Computed values

formula	space group	case	functional	remark	result
individual Cu atom on a free-standing 1H-MoS2 membrane with a single-atom Mo vacancy	-	TS for passing through the sheet	r2SCAN+rVV10	the saddle is unconfirmed	sheet deformation energy 0.21 eV
3C-SiC	F-43m	K on the Si site, within the relaxation time approximation at 300 K, 1 × 10^20 defects per cm^3, each with charge +1 and 2 unpaired electrons, no scattering by free carriers	PBEsol (partly with r2SCAN force constants) + T-matrix and Boltzmann transport	the same calculation in r2SCAN missed its lab check on dopants that give free carriers; the defect's scattering is probably a little low; leaves out scattering by the defect's spin or reorientation; may not be converged in the phonon mesh	vibrational frequency below which modes carry 50% of the phonon heat flux 2.5 THz; phonon mean-free-path threshold below which 50% of heat conduction occurs 550 nm
(110)-oriented silicon with hydrogen surface termination outside the reaction site	-	gain peak (mostly the Si-H stretch of SiH bonded to Ge and two Si) in the infrared difference spectrum (after less before, reacting groups only, field normal to the surface, 20 cm-1 line width) of the step SiH2Cl* → SiH* + HCl(g) (at two bonded surface atoms (Ge-SiH2Cl and Ge-H)), simulation cell of 1.3 nm²	r2SCAN+rVV10	not checked against measurements; this method's intensities are noisy on Si and Ge, and weak ones by twofold or more; the product may have lower forms	IR band strength gained per cell, quoted for a single line with the same peak height 4.9 km/mol
initially bare Al(110), after adsorbing 6.7 Br per nm²	-	0.90 nm² cell	rev-vdW-DF2//r2SCAN+rVV10	r2SCAN+rVV10 missed its lab check on level shifts	work function Φ 5.09 eV; work function change relative to the unmodified surface 0.83 eV
Ta_6 cluster supported on a WSe2 monolayer	-	before reaction with the surface	rev-vdW-DF2	the same calculation in r2SCAN+rVV10 missed its lab check	energy of the heaped or upright form less the flat-lying form -3.69 eV
Mn + Pb system (two neutral atoms in free space)	-	lowest potential curve found, separated-atom asymptote set to zero	scalar-relativistic Hartree-Fock	not checked against measurements; lacks spin-orbit coupling, which matters here	pair potential V(r) at r = 1 Å 199.5 eV; pair potential V(r) at r = 1.1 Å 134.2 eV; pair potential V(r) at r = 1.2 Å 92.08 eV; pair potential V(r) at r = 1.3 Å 62.56 eV; pair potential V(r) at r = 1.4 Å 42.56 eV; pair potential V(r) at r = 1.5 Å 29.17 eV
V_O in amorphous Ga-Zn-O (Ga:Zn = 1:5 at. ratio)	-	E_F at CBM, ½O2 as reference state, 150-atom structure no. 6	HISS	a learned potential made the glass; not checked against measurements; corrected for the glass's own relaxation	minimum formation energy among the sites for charge +2 3.50 eV
AuAl2	Fm-3m	F interstitial migration, at 1 bar F2, assuming a dilute solution and no compound formation	RPBE + harmonic transition-state theory on rescaled r2SCAN geometries and vibrations	not checked against measurements; the barrier differs much at the rougher settings that chose the path; in at least one functional the barrier is too small to resolve; beyond the dilute limit, so only a formal value	log10 P (permeability in atoms/m/s, T = 100 °C) 38.4; log10 P (permeability in atoms/m/s, T = 400 °C) 29.6; log10 P (permeability in atoms/m/s, T = 800 °C) 25.6
m-HfO2	-	complex formed by N on the O site and Sn on the Hf site, charge -1, on the O site with 4 Hf at 2.14 to 2.25 Å, atom: N with 1 Sn at 2.06 Å, 3 Hf at 2.15 to 2.21 Å and 1 O at 2.57 Å, part of the defect	r2SCAN meta-GGA	-	QTAIM atomic charge of N in the ground state -1.64 e
Mo-substitutional Hf in freestanding ML 2H-MoS2	-	-	rev-vdW-DF2	not checked against measurements	neutral defect formation energy referenced to hcp Hf and bcc Mo -0.13 eV
bare Ru(0001) surface	-	C atom (bonded to 2 C, and to 3 Ru of the surface; one of 2 alike) of intact adsorbed 3-hexyne, adsorbate coverage of 0.99 per nm²	r2SCAN ΔSCF on r2SCAN+rVV10 geometries	not checked against measurements	core-level C 1s binding-energy shift (relative to C bonded to 2 C in gaseous hexyne, after adding the adsorbate-free surface's work function) -0.75 eV; initial-state part of the C 1s shift (relative to C bonded to 2 C in gaseous hexyne, after adding the adsorbate-free surface's work function) 2.89 eV; final-state (screening) part of the C 1s shift (relative to C bonded to 2 C in gaseous hexyne, after adding the adsorbate-free surface's work function) -3.64 eV
a free-standing (111) film of 5 cation layers cut from non-polar orthorhombic (Pbcn) Hf0.5Zr0.5O2	-	indexed on a 4.9 × 5.7 × 5.2 Å cell, Hf and Zr in alternate planes, with 2 H2O taken up on each face per 48 Å² cell	LDA on r2SCAN+rVV10 geometries	not checked against measurements	excess energy over the bulk monoclinic (P21/c) polymorph and free H2O molecules at 0 K 219.5 meV per cation; parent-crystal ΔE vs. bulk monoclinic (P21/c) 194.4 meV per cation